Computed values

Formula	Case	Method	Remark	Result
α-cristobalite SiO$_2$ cut along the (101) plane and hydroxylated to 4.9 Q³ Si–OH groups per nm²	etch step (*NH)(*O)2SiF + HF(g) + H2O(g) → (*NH)(*O)SiF2 + *OH + H2O(g) (HF breaking the Si-O back bond, with H2O as the proton's relay; NH in place of one of the site's O neighbours), 1.63 nm² surface cell	transition-state theory on HSE06-D3(BJ)//r2SCAN+rVV10 with a CCSD(T) cluster correction	r2SCAN+rVV10 missed its lab check on barriers; the products lie above the transition state	log10(k/s⁻¹) for barrier crossing from the adsorbed state at 25 °C -9.5; log10(k/s⁻¹) for barrier crossing from the adsorbed state at 250 °C -0.5; log10(k/s⁻¹) for barrier crossing from the adsorbed state at 600 °C 4.3
otherwise clean Si(001)-2×1	reaction AsH* → As* + H* (decomposition of an adsorbed fragment; the group's H moves to a surface Si atom that is three or more bonds from its site) bridging neighbouring atoms of two dimers in one row (Si and Si), 2.36 nm² cell	transition-state theory on r2SCAN+rVV10	this method missed its lab check on barriers; the path was followed in a higher electronic state; the reference surface relaxed to a lower form	log10 of the rate constant in s⁻¹ at 400 °C 2.6; log10 of the rate constant in s⁻¹ at 600 °C 5.1; log10 of the rate constant in s⁻¹ at 800 °C 6.7; log10 of the rate constant in s⁻¹ at 1000 °C 7.7
H-covered Si0.5Ge0.5(001)-2×1	reaction H* + H* → H2(g) (recombinative desorption) at the two atoms of one dimer (Si-H and Si-H), 2.46 nm² cell	transition-state theory on RPBE//r2SCAN+rVV10	r2SCAN+rVV10 missed its lab check on barriers; one random arrangement of the alloy	log10 of the rate constant in s⁻¹ at 400 °C -4.7; log10 of the rate constant in s⁻¹ at 600 °C -0.5; log10 of the rate constant in s⁻¹ at 800 °C 2.1; log10 of the rate constant in s⁻¹ at 1000 °C 3.9
β-phase ZrF$_4$(100)	ligand transfer F* + SiCl(CH3)3 → Cl* + SiF(CH3)3, which hands Cl to a top Zr atom (originally bonded to 6 F), 1.54 nm² surface cell	transition-state theory on rev-vdW-DF2//r2SCAN+rVV10	r2SCAN+rVV10 missed its lab check on barriers; a lower path may exist	log10(k/s⁻¹) from the adsorbed state at 150 °C 1.5; log10(k/s⁻¹) from the adsorbed state at 250 °C 3.6; log10(k/s⁻¹) from the adsorbed state at 350 °C 5.0
(110) surface of molybdenum carrying 8.0 F per nm² on the terrace	etch step *MoOF2 + *F → MoOF3(g) (the Mo is an adatom, and takes F from the terrace), 1.12 nm² surface cell	transition-state theory on RPBE//r2SCAN+rVV10	not checked against measurements; a structure isn't fully relaxed; the products lie above the transition state	log10 of the rate constant of crossing the barrier in s⁻¹ from the start of the path, 25 °C 3.8; log10 of the rate constant of crossing the barrier in s⁻¹ from the start of the path, 250 °C 7.6; log10 of the rate constant of crossing the barrier in s⁻¹ from the start of the path, 600 °C 9.7
hydroxylated monoclinic ZrO$_2$(-111) with 4.5×10¹⁴ cm⁻² bridging OH groups	reaction O-H* + SiH2(NEt2)2 → O-SiH2(NEt2)* + HNEt2 (first ligand exchange), 1.33 nm² surface cell	transition-state theory on HSE06-D3(BJ)//r2SCAN+rVV10	r2SCAN+rVV10 missed its lab check on barriers; a higher saddle may lie on the way; the products lie above the transition state	log10(k/s⁻¹) from the adsorbed state at 100 °C 7.9; log10(k/s⁻¹) from the adsorbed state at 200 °C 8.9; log10(k/s⁻¹) from the adsorbed state at 300 °C 9.6; log10(k/s⁻¹) from the adsorbed state at 400 °C 10.1
Cu(111) with 1.1 Br per nm² on its terrace	etch step *CuBr + *Br → CuBr2(g) (the Cu is an adatom, and takes Br from the terrace), 0.88 nm² cell	transition-state theory on r2SCAN+rVV10	not checked against measurements; a higher saddle may lie on the way; the products lie above the transition state	log10 of the rate constant for crossing the barrier (in s⁻¹) at 25 °C 10.6; log10 of the rate constant for crossing the barrier (in s⁻¹) at 250 °C 11.4; log10 of the rate constant for crossing the barrier (in s⁻¹) at 600 °C 11.8
Ge(100)-(2×1), with one H on each dimer atom	etch step (*Ge)2(*GeH)GeH + H2O(g) + NH3(g) → (*Ge)2(*GeH)Ge(OH) + H2(g) + NH3(g) (H2O replacing H, with NH3 as the proton's relay), 1.28 nm² cell	transition-state theory on HSE06-D3(BJ)//r2SCAN+rVV10 with a ωB97M-V cluster correction	r2SCAN+rVV10 missed its lab check on barriers	log10(k/s⁻¹) for barrier crossing from the adsorbed state at 25 °C -17.7; log10(k/s⁻¹) for barrier crossing from the adsorbed state at 250 °C -5.7; log10(k/s⁻¹) for barrier crossing from the adsorbed state at 600 °C 0.7
a-InGaZnO$_4$ surface, OH coverage 6.9 nm⁻²	reaction O-In(NMe2)2* + H2O → O-In(NMe2)(OH)* + HNMe2 (co-reactant's ligand exchange; following O-H* + In(NMe2)3 → O-In(NMe2)2* + HNMe2; the grafted In is bonded to one O and one OH of the surface), 1.16 nm² surface cell	transition-state theory on RPBE//r2SCAN+rVV10	r2SCAN+rVV10 missed its lab check on barriers; a barrierless path may exist; one patch of a glass that a learned potential made; the products lie above the transition state	log10(k/s⁻¹) from the adsorbed state at 100 °C 11.8; log10(k/s⁻¹) from the adsorbed state at 200 °C 12.0; log10(k/s⁻¹) from the adsorbed state at 300 °C 12.1; log10(k/s⁻¹) from the adsorbed state at 400 °C 12.2
clean Ge0.875Sn0.125(001)-2×1, strained to the lattice of Ge (−1.9%)	reaction BH3(g) → BH2* + H* (dissociative adsorption) at the two atoms of one dimer (bare Ge and bare Ge), 2.56 nm² cell	transition-state theory on rev-vdW-DF2//r2SCAN+rVV10	r2SCAN+rVV10 missed its lab check on barriers; one random arrangement of the alloy	log10(k/s⁻¹) from the adsorbed state at 300 °C 11.5; log10(k/s⁻¹) from the adsorbed state at 400 °C 11.8; log10(k/s⁻¹) from the adsorbed state at 500 °C 11.9
otherwise clean silicon (001) surface with 2×1 periodicity and a single phosphorus atom immediately below the reaction site	reaction SiH2* → SiH* + H* (decomposition of an adsorbed fragment; the group's H moves to a surface Si atom that is two bonds from its site) bridging the two atoms of one dimer (Si and Si), 2.36 nm² surface cell	transition-state theory on HSE06-D3(BJ)//r2SCAN+rVV10	r2SCAN+rVV10 missed its lab check on barriers	log10 of the rate constant in s⁻¹ at 400 °C 7.3; log10 of the rate constant in s⁻¹ at 600 °C 8.6; log10 of the rate constant in s⁻¹ at 800 °C 9.4; log10 of the rate constant in s⁻¹ at 1000 °C 10.0
(110) surface of niobium carrying 3.3 Cl per nm² on the terrace	etch step *NbOCl2 + *Cl → NbOCl3(g) (the Nb is an adatom, and takes Cl from the terrace), 1.23 nm² surface cell	transition-state theory on rev-vdW-DF2//r2SCAN+rVV10	not checked against measurements; the products lie above the transition state; the saddle may be that of another motion	log10 of the rate constant of crossing the barrier in s⁻¹ from the start of the path, 25 °C 2.8; log10 of the rate constant of crossing the barrier in s⁻¹ from the start of the path, 250 °C 7.1; log10 of the rate constant of crossing the barrier in s⁻¹ from the start of the path, 600 °C 9.4